Calculations on TaV2NbSi4 (space group Pmmm) (at 4 GPa) with rSCAN yield a D(E) averaged from about 0.2 eV below to about 0.2 eV above E_F of 0.589 states/eV per atom.